Computed values

Within r2SCAN meta-GGA, La2Rh3PdGa4 [P-4m2] is found to have a ΔHf of -0.87 eV/atom.
Within r2SCAN meta-GGA, Zr3TiGa2 [Cmmm] is found to have a ΔHf of -0.45 eV/atom.
Eu2MgNpO6 [P-1] was studied in r2SCAN meta-GGA, where its ΔHf equals -3.24 eV/atom.
LaCo2BP [I4mm] was studied in r2SCAN meta-GGA, where its ΔHf equals -0.71 eV/atom.
Within r²SCAN+rVV10, CsBiZn2Cl8 [R-3] is found to have a ΔHf of -1.53 eV/atom.
Within r²SCAN+rVV10, Tl2TeS3 [Pnma] is found to have a ΔHf of -0.28 eV/atom.
Within r²SCAN+rVV10, Cs2NaHoI6 [I4/m] is found to have a ΔHf of -1.69 eV/atom.
Within r²SCAN+rVV10, NaLi2VSe4 [I-42m] is found to have a ΔHf of -1.05 eV/atom.
Within r2SCAN meta-GGA, RhIrPd [Pmmn] is found to have a ΔHf of 0.03 eV/atom.
Within r2SCAN meta-GGA, CrRh2Pt3 [Fddd] is found to have a ΔHf of -0.19 eV/atom.
Within r2SCAN meta-GGA, Li4CaIn8 [I4/mmm] is found to have a ΔHf of -0.34 eV/atom.
Within r²SCAN+U, Li4FePdO6 [C2] is found to have a ΔHf of -1.67 eV/atom.